Simulation summary

Crystal; Space group; Case; Functional; Result
ZrMo3CN; Imm2; -; SevenNet-0 (machine-learned potential); lowest optical phonon at the zone centre (negative if imaginary) 111.7 cm⁻¹
Y2Ag3; I4/mmm; at the lattice parameters of Sc2Ag3; SevenNet-0 (machine-learned potential); lowest optical phonon at the zone centre (negative if imaginary) 91.94 cm⁻¹
InGaAl2N4; C2/m; at 4 GPa; MACE-MPA-0 (machine-learned potential); lowest optical phonon at the zone centre (negative if imaginary) 112.5 cm⁻¹
Ba2AuSb; Fm-3m; -; PBEsol; "lowest optical phonon at the zone centre (negative if imaginary) 38.81 cm⁻¹; mean lattice thermal conductivity at 300 K 0.469 W/(m K); mean lattice thermal conductivity at 300 K with a single isotope of each element 0.470 W/(m K)"